Simulation summary

Calculations on D03 WTa3 with LDA yield an electronic density of states near the Fermi level (within about 0.4 eV) of 1.073 states/eV per atom.